DFT results

## orthorhombic AgAl8Cu3 (space group #21)
WC results
calculated Eg: 0.00 eV

## reidite (zirconium silicate)
CAM-B3LYP results
calculated Eg: 9.40 eV
observed: ZrSiO4 (phase not stated): band gap 6.5 eV (approximate)